Relaxed structures from a DFT study of Zn at the coherent interface of Cu(111) with two sheets of h-BN

They can include metastable forms and reference structures, such as a clean host or a free molecule. Learned potentials proposed many of the starting structures, and made any amorphous part.

A slab (B24Cu83N24Zn), relaxed in r2SCAN+rVV10 with the first 36 atoms held:
132
Lattice="7.5523 4.3603 0 -7.5523 4.3603 0 0 0 31.69" pbc="T T F"
B -1.234 2.165 9.799
B 1.283 2.165 9.799
N -2.493 2.891 9.792
N 0.024 2.891 9.792
N 2.542 2.891 9.792
B -5.011 4.345 9.799
B -2.493 4.345 9.799
B 0.024 4.345 9.799
B 2.542 4.345 9.799
B 5.059 4.345 9.799
N -6.269 5.071 9.792
N -3.752 5.072 9.792
N -1.234 5.072 9.792
N 1.283 5.072 9.792
N 3.801 5.072 9.792
N 6.318 5.072 9.792
B -3.752 6.525 9.799
B -1.234 6.525 9.799
B 1.283 6.525 9.799
B 3.801 6.525 9.799
N -2.493 7.251 9.792
N 0.024 7.252 9.792
N 2.542 7.252 9.792
B 0.024 8.705 9.799
Cu -2.493 2.891 12.914
Cu 0.024 2.891 12.914
Cu 2.542 2.891 12.914
Cu -6.269 5.071 12.914
Cu -3.752 5.072 12.914
Cu -1.234 5.072 12.914
Cu 1.283 5.072 12.914
Cu 3.801 5.072 12.914
Cu 6.318 5.072 12.914
Cu -2.493 7.251 12.914
Cu 0.024 7.252 12.914
Cu 2.542 7.252 12.914
B -1.235 0.713 6.505
N -3.752 2.167 6.503
N -1.234 2.167 6.503
N 1.283 2.167 6.503
B -5.011 2.893 6.505
B -2.493 2.893 6.505
B 0.024 2.893 6.505
B 2.542 2.893 6.505
N -7.528 4.347 6.503
N -5.011 4.347 6.503
N -2.493 4.347 6.503
N 0.024 4.347 6.503
N 2.542 4.347 6.503
N 5.059 4.347 6.503
B -6.269 5.074 6.505
B -3.752 5.074 6.505
B -1.235 5.074 6.505
B 1.283 5.074 6.505
B 3.8 5.074 6.505
N -3.752 6.527 6.503
N -1.235 6.527 6.503
N 1.283 6.527 6.503
B -2.493 7.254 6.505
B 0.024 7.254 6.505
Cu -1.236 2.164 14.949
Cu 1.281 2.164 14.949
Cu -5.012 4.344 14.948
Cu -2.494 4.344 14.948
Cu 0.023 4.344 14.949
Cu 2.54 4.344 14.949
Cu 5.057 4.344 14.949
Cu -3.753 6.524 14.948
Cu -1.236 6.525 14.949
Cu 1.282 6.525 14.948
Cu 3.799 6.524 14.948
Cu 0.023 8.705 14.949
Cu -2.491 1.44 17
Cu 0.025 1.44 17
Cu -6.267 3.62 16.999
Cu -3.749 3.62 16.998
Cu -1.232 3.621 17
Cu 1.285 3.62 17
Cu 3.803 3.619 17
Cu -5.009 5.8 16.999
Cu -2.49 5.8 16.999
Cu 0.028 5.801 17
Cu 2.544 5.8 17
Cu -1.232 7.98 17
Cu -5.01 2.892 19.056
Cu -2.494 2.892 19.056
Cu 0.023 2.893 19.059
Cu 2.541 2.891 19.058
Cu -6.272 5.074 19.056
Cu -3.752 5.072 19.056
Cu -1.231 5.074 19.056
Cu 1.285 5.073 19.059
Cu 3.801 5.069 19.056
Cu 6.316 5.073 19.059
Cu -2.492 7.251 19.059
Cu 0.025 7.254 19.059
Cu -1.237 2.164 21.118
Cu 1.277 2.166 21.118
Cu -5.021 4.349 21.108
Cu -2.488 4.349 21.107
Cu 0.025 4.346 21.118
Cu 2.539 4.341 21.118
Cu 5.056 4.341 21.118
Cu -3.755 6.525 21.117
Cu -1.234 6.526 21.118
Cu 1.28 6.524 21.117
Cu 3.798 6.515 21.108
Cu 0.019 8.707 21.118
Cu 0.027 1.441 23.174
Zn -3.75 3.621 23.178
Cu -1.22 3.621 23.174
Cu 1.285 3.621 23.173
Cu 3.803 3.622 23.175
Cu -5.014 5.812 23.174
Cu -2.485 5.812 23.174
Cu 0.025 5.801 23.174
Cu 2.537 5.79 23.175
Cu 5.068 5.791 23.175
Cu -1.232 7.982 23.173
Cu 1.272 7.981 23.174
Cu -1.229 0.712 25.215
Cu -2.486 2.891 25.237
Cu 0.028 2.893 25.215
Cu 2.543 2.898 25.215
Cu -6.266 5.074 25.217
Cu -3.751 5.082 25.237
Cu -1.235 5.074 25.219
Cu 1.281 5.073 25.216
Cu 3.802 5.077 25.218
Cu -2.492 7.258 25.216
Cu 0.023 7.253 25.216
Cu 2.537 7.252 25.238

A slab (B24Cu84N24Zn), relaxed in r2SCAN+rVV10 with the first 36 atoms held:
133
Lattice="7.5523 4.3603 0 -7.5523 4.3603 0 0 0 31.69" pbc="T T F"
B -1.234 2.165 9.799
B 1.283 2.165 9.799
N -2.493 2.891 9.792
N 0.024 2.891 9.792
N 2.542 2.891 9.792
B -5.011 4.345 9.799
B -2.493 4.345 9.799
B 0.024 4.345 9.799
B 2.542 4.345 9.799
B 5.059 4.345 9.799
N -6.269 5.071 9.792
N -3.752 5.072 9.792
N -1.234 5.072 9.792
N 1.283 5.072 9.792
N 3.801 5.072 9.792
N 6.318 5.072 9.792
B -3.752 6.525 9.799
B -1.234 6.525 9.799
B 1.283 6.525 9.799
B 3.801 6.525 9.799
N -2.493 7.251 9.792
N 0.024 7.252 9.792
N 2.542 7.252 9.792
B 0.024 8.705 9.799
Cu -2.493 2.891 12.914
Cu 0.024 2.891 12.914
Cu 2.542 2.891 12.914
Cu -6.269 5.071 12.914
Cu -3.752 5.072 12.914
Cu -1.234 5.072 12.914
Cu 1.283 5.072 12.914
Cu 3.801 5.072 12.914
Cu 6.318 5.072 12.914
Cu -2.493 7.251 12.914
Cu 0.024 7.252 12.914
Cu 2.542 7.252 12.914
Zn -1.282 7.978 3.263
B -1.219 0.712 6.511
N -3.737 2.165 6.499
N -1.219 2.165 6.501
N 1.298 2.165 6.498
B -4.995 2.892 6.5
B -2.478 2.892 6.501
B 0.04 2.892 6.5
B 2.557 2.892 6.501
N -7.513 4.346 6.511
N -4.995 4.346 6.498
N -2.478 4.345 6.499
N 0.04 4.345 6.498
N 2.557 4.346 6.499
N 5.074 4.346 6.514
B -6.253 5.073 6.503
B -3.736 5.072 6.5
B -1.219 5.071 6.504
B 1.298 5.072 6.5
B 3.815 5.073 6.505
N -3.736 6.526 6.502
N -1.219 6.526 6.512
N 1.298 6.526 6.501
B -2.478 7.252 6.512
B 0.04 7.252 6.51
Cu -1.234 2.165 14.948
Cu 1.283 2.165 14.948
Cu -5.011 4.345 14.948
Cu -2.493 4.345 14.948
Cu 0.024 4.345 14.948
Cu 2.542 4.345 14.948
Cu 5.059 4.345 14.948
Cu -3.752 6.525 14.948
Cu -1.234 6.525 14.948
Cu 1.283 6.525 14.948
Cu 3.8 6.525 14.948
Cu 0.024 8.705 14.948
Cu -2.488 1.441 16.999
Cu 0.03 1.441 16.999
Cu -6.264 3.621 16.999
Cu -3.746 3.621 16.999
Cu -1.229 3.622 16.999
Cu 1.289 3.621 16.999
Cu 3.806 3.621 16.999
Cu -5.005 5.802 16.999
Cu -2.487 5.802 16.999
Cu 0.03 5.802 16.999
Cu 2.547 5.802 16.999
Cu -1.229 7.982 16.999
Cu -1.231 0.714 19.056
Cu -5.007 2.894 19.056
Cu -2.489 2.894 19.056
Cu 0.028 2.894 19.056
Cu 2.546 2.894 19.056
Cu -6.265 5.074 19.056
Cu -3.748 5.074 19.056
Cu -1.23 5.074 19.056
Cu 1.287 5.074 19.056
Cu 3.804 5.074 19.056
Cu -2.489 7.254 19.056
Cu 0.028 7.254 19.056
Cu -3.748 2.167 21.113
Cu -1.23 2.167 21.113
Cu 1.287 2.167 21.113
Cu -7.524 4.347 21.113
Cu -5.006 4.347 21.113
Cu -2.489 4.347 21.113
Cu 0.028 4.347 21.113
Cu 2.546 4.347 21.113
Cu 5.063 4.347 21.113
Cu -3.748 6.528 21.113
Cu -1.23 6.528 21.113
Cu 1.287 6.528 21.113
Cu -2.484 1.444 23.164
Cu 0.034 1.444 23.164
Cu -6.26 3.624 23.164
Cu -3.743 3.624 23.164
Cu -1.225 3.624 23.164
Cu 1.292 3.624 23.164
Cu 3.81 3.624 23.164
Cu -5.001 5.804 23.164
Cu -2.484 5.804 23.164
Cu 0.034 5.804 23.164
Cu 2.551 5.804 23.164
Cu -1.225 7.984 23.164
Cu -1.226 0.716 25.203
Cu -5.002 2.897 25.203
Cu -2.484 2.897 25.203
Cu 0.033 2.897 25.203
Cu 2.55 2.897 25.203
Cu -6.261 5.077 25.203
Cu -3.743 5.077 25.203
Cu -1.226 5.077 25.203
Cu 1.292 5.077 25.203
Cu 3.809 5.077 25.203
Cu -2.484 7.257 25.203
Cu 0.033 7.257 25.203

A slab (B24Cu84N24Zn), relaxed in r2SCAN+rVV10 with the first 36 atoms held:
133
Lattice="7.5523 4.3603 0 -7.5523 4.3603 0 0 0 31.69" pbc="T T F"
B -1.234 2.165 9.799
B 1.283 2.165 9.799
N -2.493 2.891 9.792
N 0.024 2.891 9.792
N 2.542 2.891 9.792
B -5.011 4.345 9.799
B -2.493 4.345 9.799
B 0.024 4.345 9.799
B 2.542 4.345 9.799
B 5.059 4.345 9.799
N -6.269 5.071 9.792
N -3.752 5.072 9.792
N -1.234 5.072 9.792
N 1.283 5.072 9.792
N 3.801 5.072 9.792
N 6.318 5.072 9.792
B -3.752 6.525 9.799
B -1.234 6.525 9.799
B 1.283 6.525 9.799
B 3.801 6.525 9.799
N -2.493 7.251 9.792
N 0.024 7.252 9.792
N 2.542 7.252 9.792
B 0.024 8.705 9.799
Cu -2.493 2.891 12.914
Cu 0.024 2.891 12.914
Cu 2.542 2.891 12.914
Cu -6.269 5.071 12.914
Cu -3.752 5.072 12.914
Cu -1.234 5.072 12.914
Cu 1.283 5.072 12.914
Cu 3.801 5.072 12.914
Cu 6.318 5.072 12.914
Cu -2.493 7.251 12.914
Cu 0.024 7.252 12.914
Cu 2.542 7.252 12.914
Zn -2.459 2.872 3.24
N -1.26 2.148 6.512
N 1.257 2.148 6.496
B -2.519 2.875 6.514
B -0.001 2.875 6.503
B 2.516 2.875 6.496
N -5.036 4.328 6.497
N -2.519 4.329 6.511
N -0.001 4.328 6.497
N 2.516 4.328 6.495
N 5.034 4.328 6.497
B -6.295 5.055 6.497
B -3.778 5.056 6.503
B -1.26 5.056 6.503
B 1.258 5.055 6.497
B 3.775 5.055 6.503
B 6.292 5.055 6.503
N -3.777 6.509 6.495
N -1.26 6.509 6.495
N 1.258 6.509 6.495
N 3.775 6.508 6.511
B -2.519 7.235 6.497
B -0.001 7.235 6.496
B 2.516 7.236 6.503
N -0.001 8.689 6.496
Cu -1.234 2.165 14.948
Cu 1.283 2.165 14.948
Cu -5.01 4.345 14.948
Cu -2.493 4.345 14.948
Cu 0.024 4.345 14.948
Cu 2.542 4.345 14.948
Cu 5.059 4.345 14.948
Cu -3.752 6.525 14.948
Cu -1.234 6.525 14.948
Cu 1.283 6.525 14.948
Cu 3.8 6.525 14.948
Cu 0.024 8.705 14.948
Cu -2.488 1.441 16.999
Cu 0.03 1.441 16.999
Cu -6.264 3.622 16.999
Cu -3.746 3.622 16.999
Cu -1.229 3.622 16.999
Cu 1.289 3.622 16.999
Cu 3.806 3.622 16.999
Cu -5.005 5.802 16.999
Cu -2.488 5.802 16.999
Cu 0.03 5.802 16.999
Cu 2.547 5.802 16.999
Cu -1.229 7.982 16.999
Cu -1.231 0.714 19.056
Cu -5.007 2.894 19.056
Cu -2.489 2.894 19.056
Cu 0.028 2.894 19.056
Cu 2.546 2.894 19.056
Cu -6.265 5.074 19.056
Cu -3.748 5.074 19.056
Cu -1.23 5.074 19.056
Cu 1.287 5.074 19.056
Cu 3.804 5.074 19.056
Cu -2.489 7.254 19.056
Cu 0.028 7.254 19.056
Cu -3.748 2.167 21.113
Cu -1.23 2.168 21.113
Cu 1.287 2.167 21.113
Cu -7.524 4.348 21.113
Cu -5.006 4.348 21.113
Cu -2.489 4.348 21.113
Cu 0.028 4.348 21.113
Cu 2.546 4.348 21.113
Cu 5.063 4.348 21.113
Cu -3.748 6.528 21.113
Cu -1.23 6.528 21.113
Cu 1.287 6.528 21.113
Cu -2.484 1.444 23.164
Cu 0.034 1.444 23.164
Cu -6.26 3.624 23.164
Cu -3.742 3.624 23.164
Cu -1.225 3.624 23.164
Cu 1.292 3.624 23.164
Cu 3.81 3.624 23.164
Cu -5.001 5.804 23.164
Cu -2.484 5.804 23.164
Cu 0.034 5.804 23.164
Cu 2.551 5.804 23.164
Cu -1.225 7.984 23.164
Cu -1.226 0.717 25.203
Cu -5.002 2.897 25.203
Cu -2.485 2.897 25.203
Cu 0.033 2.897 25.203
Cu 2.55 2.897 25.203
Cu -6.261 5.077 25.203
Cu -3.743 5.077 25.203
Cu -1.226 5.077 25.203
Cu 1.292 5.077 25.203
Cu 3.809 5.077 25.203
Cu -2.485 7.257 25.203
Cu 0.033 7.257 25.203

A slab (B24Cu84N24Zn), relaxed in r2SCAN+rVV10 with the first 36 atoms held:
133
Lattice="7.5523 4.3603 0 -7.5523 4.3603 0 0 0 31.69" pbc="T T F"
B -1.234 2.165 9.799
B 1.283 2.165 9.799
N -2.493 2.891 9.792
N 0.024 2.891 9.792
N 2.542 2.891 9.792
B -5.011 4.345 9.799
B -2.493 4.345 9.799
B 0.024 4.345 9.799
B 2.542 4.345 9.799
B 5.059 4.345 9.799
N -6.269 5.071 9.792
N -3.752 5.072 9.792
N -1.234 5.072 9.792
N 1.283 5.072 9.792
N 3.801 5.072 9.792
N 6.318 5.072 9.792
B -3.752 6.525 9.799
B -1.234 6.525 9.799
B 1.283 6.525 9.799
B 3.801 6.525 9.799
N -2.493 7.251 9.792
N 0.024 7.252 9.792
N 2.542 7.252 9.792
B 0.024 8.705 9.799
Cu -2.493 2.891 12.914
Cu 0.024 2.891 12.914
Cu 2.542 2.891 12.914
Cu -6.269 5.071 12.914
Cu -3.752 5.072 12.914
Cu -1.234 5.072 12.914
Cu 1.283 5.072 12.914
Cu 3.801 5.072 12.914
Cu 6.318 5.072 12.914
Cu -2.493 7.251 12.914
Cu 0.024 7.252 12.914
Cu 2.542 7.252 12.914
Zn 0.007 1.438 3.266
N -1.234 2.164 6.512
N 1.283 2.164 6.511
B -2.494 2.891 6.503
B 0.024 2.891 6.51
B 2.543 2.891 6.503
N -5.011 4.344 6.5
N -2.493 4.344 6.497
N 0.024 4.344 6.5
N 2.542 4.344 6.497
N 5.059 4.344 6.501
B -6.269 5.07 6.51
B -3.752 5.071 6.499
B -1.234 5.07 6.499
B 1.283 5.07 6.499
B 3.801 5.071 6.499
B 6.317 5.07 6.51
N -3.752 6.524 6.497
N -1.234 6.524 6.497
N 1.283 6.524 6.497
N 3.801 6.524 6.497
B 0.024 7.25 6.503
B -2.493 7.251 6.499
B 2.542 7.251 6.499
N 0.024 8.704 6.512
Cu -1.234 2.165 14.948
Cu 1.283 2.165 14.948
Cu -5.011 4.345 14.948
Cu -2.493 4.345 14.948
Cu 0.024 4.345 14.948
Cu 2.542 4.345 14.948
Cu 5.059 4.345 14.948
Cu -3.752 6.525 14.948
Cu -1.234 6.525 14.948
Cu 1.283 6.525 14.948
Cu 3.8 6.525 14.948
Cu 0.024 8.705 14.948
Cu -2.488 1.441 16.999
Cu 0.03 1.441 16.999
Cu -6.264 3.621 16.999
Cu -3.746 3.621 16.999
Cu -1.229 3.621 16.999
Cu 1.288 3.621 16.999
Cu 3.806 3.621 16.999
Cu -5.005 5.802 16.999
Cu -2.488 5.802 16.999
Cu 0.03 5.802 16.999
Cu 2.547 5.802 16.999
Cu -1.229 7.982 16.999
Cu -1.231 0.714 19.056
Cu -5.007 2.894 19.056
Cu -2.489 2.894 19.056
Cu 0.028 2.894 19.056
Cu 2.545 2.894 19.056
Cu -6.266 5.074 19.056
Cu -3.748 5.074 19.056
Cu -1.231 5.074 19.056
Cu 1.287 5.074 19.056
Cu 3.804 5.074 19.056
Cu -2.49 7.254 19.056
Cu 0.028 7.254 19.056
Cu -3.748 2.167 21.113
Cu -1.231 2.167 21.113
Cu 1.287 2.167 21.113
Cu -7.524 4.347 21.113
Cu -5.007 4.347 21.113
Cu -2.489 4.347 21.113
Cu 0.028 4.347 21.113
Cu 2.545 4.347 21.113
Cu 5.063 4.347 21.113
Cu -3.748 6.527 21.113
Cu -1.231 6.527 21.113
Cu 1.287 6.527 21.113
Cu -2.484 1.443 23.164
Cu 0.033 1.443 23.164
Cu -6.26 3.624 23.164
Cu -3.743 3.624 23.164
Cu -1.225 3.624 23.164
Cu 1.292 3.624 23.164
Cu 3.809 3.623 23.164
Cu -5.002 5.804 23.164
Cu -2.484 5.804 23.164
Cu 0.033 5.804 23.164
Cu 2.551 5.804 23.164
Cu -1.225 7.984 23.164
Cu -1.226 0.716 25.203
Cu -5.002 2.896 25.203
Cu -2.485 2.897 25.203
Cu 0.033 2.896 25.203
Cu 2.55 2.896 25.203
Cu -6.261 5.077 25.203
Cu -3.744 5.077 25.203
Cu -1.226 5.077 25.203
Cu 1.291 5.077 25.203
Cu 3.809 5.077 25.203
Cu -2.485 7.257 25.203
Cu 0.033 7.257 25.203
